First-principles data

compound, symmetry, functional, result
Li2GeSe3, P21/c, r2SCAN+rVV10, cell volume per atom 23 Å³/atom
Zr3NbMoMnGe3, P212121, r2SCAN, theoretical energy band gap 0.0 eV
Sc14ThN15, I4/m, r2SCAN, enthalpy of formation -2.1 eV/atom
MgHf3O, "Pm-3m, no. 221", r2SCAN+rVV10, shear modulus 58 GPa; Young's modulus 153 GPa